Computed values

[r2SCAN ΔSCF on r2SCAN+rVV10 geometries] hydroxylated monoclinic ZrO2(-111), with 4.5 bridging OH per nm², Zr atom (in C7H12NOZr; bonded to O, N and 5 C, and to 2 O of the surface) of the adsorbed product of the step O-Zr(C5H5)(NMe2)2* + H2O → O-Zr(C5H5)(NMe2)(OH)* + HNMe2 (earlier: ZrCp(NMe2)3 binds at O-H and loses NMe2 as HNMe2), coverage 0.75 per nm² (remark: not checked against measurements; the product may have lower forms; less sure for a transition metal in a compound): core-level Zr 3d5/2 binding-energy shift (relative to Zr bonded to 3 N and 5 C in gaseous ZrCp(NMe2)3) = 0.41 eV, initial-state part of the Zr 3d5/2 shift (relative to Zr bonded to 3 N and 5 C in gaseous ZrCp(NMe2)3) = 1.18 eV, final-state (screening) part of the Zr 3d5/2 shift (relative to Zr bonded to 3 N and 5 C in gaseous ZrCp(NMe2)3) = -0.77 eV